DFT results

formula; space group; method; remark; result
Ti3InH; R-3m, rhombohedral; r2SCAN; -; average volume per atom 14.5 Å^3/atom
Li2GeSe3; Cmc2_1, orthorhombic; r2SCAN; -; enthalpy of formation -0.88 eV per atom
Sr5Ag2O8; I4/mmm; r2SCAN; -; enthalpy of formation -2.12 eV per atom
TlCuThTeSe2; Cmcm, orthorhombic; r2SCAN+rVV10; -; "theoretical density 7.39 g/cm3; energy above the convex hull of competing phases 37 meV atom⁻¹; energy of cohesion 4.55 eV per atom"
BiRhO3; Pnma; r2SCAN; -; "theoretical density 9.82 g/cm3; energy above the convex hull of competing phases 25 meV atom⁻¹; energy of cohesion 4.32 eV per atom"
LaTcN2; P4/mmm, tetragonal; r2SCAN+rVV10; the magnetic order is undecided; "largest atom-resolved magnetic moment 0.28 μB; magnetisation μ_0M 0.00 T; absolute spin polarisation at the Fermi level 0.0 %; energy advantage of parallel spin alignment over the best alternative arrangement -2 meV per magnetic atom"
Na2ZnSnS4; I-4, tetragonal; DD-r2SCANH with spin-orbit coupling; -; DD-r2SCANH minimum direct gap minus fundamental gap 0.00 eV
LiGe; I4_1/a, tetragonal; PBEsol; -; calculated band gap 0.00 eV
YAgSn; P63mc; r2SCAN; -; total magnetic moment per atom 0.00 μB/atom
SrZnAsF; P4/nmm, tetragonal; r2SCAN; -; enthalpy of formation -2.12 eV per atom
NH4CuMoS4; I-4, tetragonal; the Bethe-Salpeter equation (on r2SCAN's bands); -; "BSE-calculated electron–hole binding energy of the lowest-lying spin-singlet exciton 0.754 eV; splitting between the lowest singlet and the lowest bright exciton 287 meV; energy spacing from the lowest singlet exciton (S_1) to the first nondark one 0.000 meV; total oscillator strength of the lowest bright exciton 0.52 per nm³; f_osc (first bright exciton, optimal polarization) 0.8 per nm³; singlet–triplet exchange splitting of the lowest exciton 175.0 meV"
KI2O5F; Pc; r2SCAN+rVV10; -; "d_h 28.8 pC/N; maximum shear piezoelectric coefficient 74.1 pC/N; maximum thickness-shear electromechanical coupling coefficient k² 33.3 %"